compound  space group  case  functional  remark  result  measured
monoclinic Rb₅O₂  C2/c, monoclinic  -  r2SCAN+rVV10  -  net magnetic moment μ 0.00 μB/atom  -
CsBa2Cr2F11  I4/mmm  -  r2SCAN+U  -  elongation of the crystal's equilibrium form 1.05; degree of flatness of the equilibrium particle shape 1; percentage of total facet area from the dominant form in the equilibrium morphology 59 %; weighted surface energy of the Wulff shape 0.41 J m-2; energy of formation for a particle 5 nanometres in size -3.501 eV atom⁻¹; equilibrium crystal shape (ECS) sphericity Ψ 0.92  -
orthorhombic Ba₂BeP₂  Ibam, orthorhombic  -  HSE06  -  calculated Eg (direct) 1.23 eV; calculated band gap including spin-orbit coupling 1.15 eV; density 4.31 g/cm3; E_hull (compound itself excluded from the hull) -24 meV/atom  -
Cu2GeTeSe2  Imm2  neutral Se vacancy, Se-rich  r²SCAN  -  ΔEf 1.77 eV  -
tetragonal Ag₂CuPTe₄  I4̄, tetragonal  -  HSE06 with spin-orbit coupling  -  HSE06 overall share of valence-band-edge spins along a single axis 50 %; CBM spin splitting (HSE06) 38 meV; HSE06 k-linear spin-splitting coefficient at the CBM 0.59 eV Å; Rashba character of the spin texture around the conduction band minimum in HSE06 88 %; uniaxial spin fraction at the CB edge (HSE06) 80 %; overall uniaxial spin fraction at the conduction band minimum in HSE06 50 %  -
LuAlO₃ perovskite  -  -  HSE06  -  calculated Eg (direct) 7.76 eV  -
monoclinic PdSO₄  C2/c, monoclinic  -  r²SCAN  -  bulk modulus B 26 GPa  -
orthorhombic Hg₂CdSe₂S  Cmc2₁, orthorhombic  -  HSE06+D3  -  calculated VBM–CBM gap 0.67 eV  -
tetragonal Ba₆Ga₂O₈(O₂)  I4/m, tetragonal  -  r²SCAN  -  bulk modulus B 70 GPa  -
CaRh6Sb4  P-6m2  -  r2SCAN+rVV10  -  average energy of a set of vacancies 1.33 eV  -
NbPtGe  Pnma  (210) surface  r²SCAN  on (210), C next to Nb, H to Nb and Pt  r²SCAN barrier height ΔE‡ for dissociating adsorbed CH₄ 1.02 eV; dissociative adsorption barrier of gas-phase CH₄ (r2SCAN) 0.782 eV; TS energy for CH₄ bond scission calculated with the r2SCAN meta-GGA 0.78 eV  -
monoclinic HfTi₄N₆ (1 3 1)  C2/m, monoclinic  -  r²SCAN  -  specific surface energy 1.34 J m-2  -
orthorhombic Cd₄Te₃Se  Pmm2, orthorhombic  Cd-site Li  r2SCAN+rVV10, against HSE06's band edges  -  defect acceptor level above the valence band edge 0.11 eV; deepest defect energy level (above the VBM or below the CBM, whichever is closer) 0.11 eV  -
monoclinic Ag₂GeTeS₂  Cc, monoclinic  -  an optimally tuned hybrid (PBE-based, with a spin-orbit correction)  -  calculated Eg^dir − Eg (optimally tuned hybrid) 0.24 eV  -
tetragonal Zr₃Se (1 1 1)  P4₂/n, tetragonal  -  r²SCAN  -  specific surface energy 1.47 J m-2  -
K2NiF4-type K₂MgF₄  -  -  r²SCAN  -  density 2.88 g/cm3; E_hull (compound itself excluded from the hull) -2 meV/atom; atomisation energy per atom 4.39 eV atom⁻¹  density 2.88 g/cm³ (pycnometry)
trigonal Pd₃P₂S₈ (0001)  P3̄m1, trigonal  -  r2SCAN+rVV10  -  ionization potential (IP) 6.65 eV  -
YCuAs2  P4/nmm  (102) surface  RPBE  -  OH adsorption energy (RPBE) -1.51 eV; OOH adsorption energy (RPBE) 1.78 eV; RPBE adsorption energy difference (OH minus OOH) -3.288 eV  -
cubic La₃AlBr₃  Pm3̄m, cubic  -  r2SCAN+rVV10  -  modulus of rigidity 26 GPa; Young's modulus 65 GPa  -
monoclinic LaCu₃Si₂ (1 0 1)  C2/m, monoclinic  -  r²SCAN  -  E_vac − EF 3.77 eV  -
orthorhombic HfGaGe (1 5 1)  Cmcm, orthorhombic  -  r²SCAN  -  E_vac − EF 3.92 eV  -
orthorhombic BaY₂S₄  Pnma, orthorhombic  -  DD-RSH-CAM with spin-orbit coupling  -  calculated VBM–CBM gap 3.19 eV  -
layered LiTiO₂ (0001)  -  -  r²SCAN  -  E_vac − EF 1.83 eV  -
A15 Zr3Sn  Pm-3n  -  r²SCAN  -  elongation of the crystal's equilibrium form 1; degree of flatness of the equilibrium particle shape 1; weighted surface energy of the Wulff shape 1.547 J m-2; energy of formation for a particle 5 nanometres in size -0.132 eV atom⁻¹; equilibrium crystal shape (ECS) sphericity Ψ 0.98  -
Zr2As3Se  P4mm  -  r2SCAN+rVV10  -  calculated VBM–CBM gap 0.00 eV  -
Pd3Se2  R32  -  r²SCAN  -  bulk modulus B 98 GPa  -
cubic ZrOSe  P2₁3, cubic  Li interstitial defect  a hydrogen-like model (on r2SCAN's band mass)  a hydrogen-like estimate  position of the defect's donor level below E_CBM 0.03 eV; deepest defect energy level (above the VBM or below the CBM, whichever is closer) 0.03 eV  -
triclinic Cs₈CoAu₈I₁₆Br₇  P1, triclinic  -  HSE06  -  calculated Eg (direct) 0.54 eV  -
hexagonal CaNb₄O₁₁  P6₃22, hexagonal  -  r2SCAN+U, scaled to measurement  -  r²SCAN+U emission energy Eem of Mn²⁺ 1.86 eV  -
WGa15Ge4Sb8Te4  Cm  -  r2SCAN+rVV10  -  ΔHf -0.09 eV atom⁻¹  -
tetragonal TiW₈  I4/mmm, tetragonal  -  r²SCAN  -  root-mean-square Fermi speed ⟨v_F²⟩^(1/2) 8.39 10⁵ m/s; a-axis plasma energy ħω_p 5.66 eV; plasma frequency for light polarized along b 5.66 eV; plasma frequency along the c axis 5.94 eV  -
L21 Ru₂NbAl  -  -  r2SCAN+rVV10  -  net magnetic moment μ 0.00 μB/atom  -